DFT results

Task: estimate the DFT (r2SCAN) result for SiO2 (space group Pm).
Answer: optical dielectric constant 2.14, minimum optical phonon frequency at q = 0 31 cm⁻¹, highest zone-centre phonon wavenumber with the longitudinal-optical (LO) correction 1273 cm⁻¹ and average polar-mode frequency ⟨ω⟩ 549 cm⁻¹
Experimentally, SiO2 (amorphous) has an electronic permittivity of 2.13.

Task: estimate the DFT (r2SCAN) result for strontium titanium oxide (SrTi2O5) (space group Cmcm).
Answer: optical dielectric constant 5.22, minimum optical phonon frequency at q = 0 78 cm⁻¹, highest zone-centre phonon wavenumber with the longitudinal-optical (LO) correction 757 cm⁻¹, average polar-mode frequency ⟨ω⟩ 144 cm⁻¹ and lowest principal static relative permittivity 28.9

Q: What does DFT (r2SCAN) give for YNbO8Se2 (space group Cmce)?
A: The optical dielectric constant is 4.12, the minimum optical phonon frequency at q = 0 is -125 cm⁻¹ and the highest zone-centre phonon wavenumber with the longitudinal-optical (LO) correction is 951 cm⁻¹.

Task: estimate the HSE06, on the structure from r2SCAN+U result for chromium titanium oxide (Cr2Ti2O7) (space group P-1).
Answer: optical dielectric constant 5.50